Simulation summary

* Hf<sub>3</sub>Zn<sub>2</sub> in I4/mmm, No. 139: r2SCAN formation enthalpy -0.22 eV/atom
* Ga<sub>2</sub>MoSe<sub>6</sub> in P1, No. 1: r²SCAN+rVV10 formation enthalpy -0.59 eV/atom
* Cu<sub>5</sub>AlO<sub>4</sub> in Pnna, No. 52: r2SCAN computed electronic band gap 0.00 eV
* Zr<sub>2</sub>Be<sub>2</sub>Te in P-6m2, No. 187: r2SCAN cell volume per atom 17.9 Å³/atom
* MgTaO<sub>3</sub> in Pnma, No. 62: r2SCAN magnetic moment 0.00 Bohr magnetons per atom
* wurtzite InP: r²SCAN+rVV10 formation enthalpy -0.35 eV/atom; vs experimental value: InP (F-43m): formation enthalpy -88.7 kJ/mol, or -0.46 eV/atom (298 K)
* VPO5 in C2/m: r2SCAN magnetic moment 0.00 Bohr magnetons per atom
* Ta<sub>3</sub>W in P4/mmm, No. 123: r²SCAN, from the Fermi surface average unscreened plasma frequency 6.69 eV